With r2SCAN, we obtain for cubic Y4Pd12Si [No. 229] a V/N of 17.2 Å³/atom.

With r2SCAN+rVV10, we obtain for rhombohedral FrYbTe2 [No. 166] a V/N of 39.5 Å³/atom.

Calculations on monoclinic CuInHfS3 [No. 11] with r2SCAN yield a V/N of 21.8 Å³/atom.

Calculations on monoclinic TlBiIn2Br6 [No. 14] with r2SCAN+rVV10 yield a V/N of 34.5 Å³/atom.